Simulation summary

PtSSe, As-for-S substitution in a sheet, 8.33% As-doped
functional: GGA-PBEsol
z_max − z_min of the atomic positions: 2.677 Å
⟨d⟩ from the doped site to its 3 NNs: 2.443 Å
relative change in area per atom: 0.942 %

TaW3S4Se4 (P3m1), In-for-W substitution (site 3 of 3), 1 in every 9 substituted
functional: LDA
remark: doubtful: it includes the strain energy of another functional's geometry
substitution energy E_sub: 4.34 eV

ZrO2 (zirconium(IV) oxide) (P4_2/nmc), (101) face, 11.8-Å-thick slab
functional: r2SCAN+D3(BJ)
conduction band minimum below the vacuum level: 2.89 eV
measured: ZrO2 (phase not stated): electron affinity = 2.5 eV

Cd5HgS6 (P3m1), P substituting for S (site 1 of 6), 1 in 18
functional: r²SCAN
remark: doubtful: the moment doesn't fit the electron count, so bands are partly filled on this k-mesh
calculated largest gap near E_F: 0.823 eV
calculated highest occupied to lowest unoccupied eigenvalue gap: 0.000 eV

(10-10)-oriented Mg2Y Laves phase surface, 10.4-Å-thick slab
functional: GGA-PBEsol
surface formation energy: 0.96 J/m2

ZnHg3S2Te2 (P3m1)
functional: GGA-PBEsol
remark: doubtful: the cell and its end members may not have kept one structure
E_mix (ref. Zn2STe and Hg2STe, both P3m1): 2.002 meV per atom

WMoGeSi3 (P4mm), neutral Si-on-W antisite, 24-atom cell, chemical potentials of the pure elements
functional: MACE-MPA-0 (machine-learned potential)
ΔE_f: 3.71 eV

Ti2TaWN4 (P3m1), C-for-N substitution (next to 3 Ti and 3 W), 1 in every 16 substituted
functional: GGA-PBEsol
N(E) within ~0.4 eV of E_F: 0.419 states/eV per atom

(010)-oriented Ga4AsSb3 surface (Cm), 6.4-Å-thick slab
functional: r²SCAN
surface formation energy: 0.59 J/m2

CuPt-ordered InAlP2, S-for-P substitution (next to 3 Al and 1 In), 1 in every 14 substituted
functional: optB86b-vdW
remark: doubtful: it includes the strain energy of another functional's geometry
substitution energy E_sub: 0.27 eV

(111)-oriented face-centered cubic cobalt metal surface, 14.2-Å-thick slab
functional: LDA
total magnetic moment per atom: 1.63 μ_B/atom

InAlGa2Sb4 (Pmm2)
functional: r²SCAN
orientationally averaged effective hole mass (harmonic average): 0.078 m₀

ZrSSe (P6_3mc), neutral Se self-interstitial, 24-atom supercell
functional: r2SCAN+rVV10
N(E) within ~0.4 eV of E_F: 0.300 states/eV per atom

β-Sn3N4 (P63/m), (0001) surface, 5.2 Å film
functional: PET-OMat-S (machine-learned potential)
remark: doubtful: the cell's symmetry or starting geometry may have kept it from a lower structure
surface formation energy: 1.54 J/m2

Cd2SSe (P4/mmm), neutral Cd vacancy (next to 2 S and 4 Se), 32-atom cell, chemical potentials of the pure elements
functional: GGA-PBEsol
ΔE_f: 2.11 eV

Li2KAgF4 (I-4)
functional: GGA-PBE
Voigt–Reuss–Hill shear modulus: 12.03 GPa
Hill Young's modulus E_H: 32.51 GPa
frequency of the highest optical mode at Γ in the computed cell: 449.4 1/cm
Poisson's ratio (Voigt–Reuss–Hill average): 0.351
polycrystalline longitudinal sound velocity: 3.885 km s⁻¹
shear sound speed (polycrystalline): 1.863 km s⁻¹

(0001)-oriented 4H-copper surface, 10.5-Å-thick slab
functional: PBE+D3
remark: doubtful: it includes the strain energy of another functional's geometry
surface formation energy: 2.15 J/m2
measured: Cu (Fm-3m): mean surface energy = 1.67 J/m² (solid-vapour, used for boundary data at 1065 C)

Ba3Sr (Fm-3m)
functional: PET-OMAD-S (machine-learned potential)
Debye temperature from elastic constants: 103.5 K

Hf4AlGe (I422)
functional: TPSS
N(E) within ~0.4 eV of E_F: 0.668 states/eV per atom

WC (tungsten monocarbide) (Immm), Ge-for-C substitution, -1.5% biaxial strain in the (110) plane, 1/16 doping
functional: GGA-PBE
remark: doubtful: it includes the strain energy of another functional's geometry
substitution energy E_sub: 3.77 eV

HfSnS2Se2 (Pm), neutral Hf self-interstitial, 24-atom cell, chemical potentials of the pure elements
functional: GGA-PBE
remark: doubtful: it includes the strain energy of another functional's geometry
ΔE_f: -2.86 eV

AlSe (aluminium monoselenide) (C2/m), free-standing 2D crystal, thickness of 5 layers
functional: rev-vdW-DF2
calculated direct gap E_g,dir: 2.197 eV

(100)-oriented TiNbO4 surface (I-4m2), 5.9-Å-thick slab
functional: GGA-PBE
N(E) within ~0.2 eV of E_F: 0.353 states/eV per atom
spin polarisation of the electronic states near the Fermi level: 19.83 %
largest local magnetic moment (spin contribution): 0.170 μB

(11-20)-oriented SrMg2Bi2 surface (P-3m1), 9.6-Å-thick slab
functional: HSE
IP: 4.30 eV